First-principles data

r2SCAN+rVV10 gives trigonal ZrMo$_2$Se$_4$Te$_2$ [P3m1, No. 156] a volume of 23.5 Å³ per atom.

LDA gives tetragonal lithium aluminum selenide [I$\bar{4}$2d, No. 122] (uniaxial strain ∥ [100]: -1.6%) a volume of 22.1 Å³ per atom.

PBEsol gives orthorhombic SrCuSi$_2$ [Cmcm, No. 63] a volume of 18.6 Å³ per atom.

PBEsol predicts that orthorhombic TiHf$_2$TaSi$_4$ [Pmmm, No. 47] (uniaxial strain ∥ [100]: +1.5%) has a volume of 15.9 Å³ per atom.